First-principles data

tetragonal Ti₂CoAl₃ (space group P4mm), (110) facet, 8.2 Å film by RPBE (remark: doubtful: it includes the strain energy of another functional's geometry) -> E_surf 1.43 J/m^2